According to GGA-PBEsol, Cu diffusion in bulk fcc Ir (remark: the same calculation in r2SCAN missed its lab check) has a migration energy of the Cu–vacancy pair on Ir sites of 2.46 eV.